Task: estimate the HSE06+D3(BJ) result for triclinic C10H18Br2N4S2Sn in P-1, no. 2 (at 1 GPa).
Answer: calculated band gap 4.54 eV

Q: What does rev-vdW-DF2 give for C3H20N4S10 in Fmm2?
A: The calculated band gap is 1.42 eV.

Task: estimate the HSE result for C14H24N2NiO15P4 in C2/c (-1% biaxial strain in the (001) plane).
Answer: calculated band gap 4.09 eV

Task: estimate the HSE result for monoclinic Ba2AgB2Se6 in C2/m, no. 12.
Answer: calculated band gap 0.00 eV

Task: estimate the vdW-DF-cx result for trigonal Ag8Li in P-3m1, no. 164.
Answer: calculated band gap 0.00 eV

Task: estimate the WC result for TaRhCoZn in F-43m (+2.4% biaxial strain in the (110) plane).
Answer: calculated band gap 0.00 eV

Q: What does HSE give for rhombohedral Mn6Zn7 in R-3m, no. 166 (remark: not the ground state)?
A: The calculated band gap is 0.00 eV.

Q: What does HSE give for monoclinic CuInI4 in C2/m, no. 12 (at 2 GPa)?
A: The calculated band gap is 0.47 eV.

Q: What does DD-r2SCANH give for monoclinic C5H5ClIN in P21/m, no. 11?
A: The calculated band gap is 4.35 eV.

Q: What does HSE give for tetragonal GdSn3 in P4/mmm, no. 123 (-0.5% uniaxial strain along [110])?
A: The calculated band gap is 0.00 eV.

Task: estimate the HISS+SOC result for rhombohedral AgGaS2 in R-3m, no. 166 (on the lattice of AgInS2).
Answer: calculated band gap 1.07 eV
When unstrained AgGaS2 (chalcopyrite, I-42d) is measured, the band gap is 2.73 eV (300 K).

Q: What does LDA give for trigonal TaNbS4 in P-3m1, no. 164 (+1% biaxial strain in the (0001) plane)?
A: The calculated band gap is 0.00 eV.